Computed values

Within rVV10, InBiS in No. 12 is found to have a calculated band gap of 0.22 eV.
Ta$_3$NbMo$_2$C$_6$ in No. 156 was studied in LDA, where its volume equals 10.6 Å³ per atom.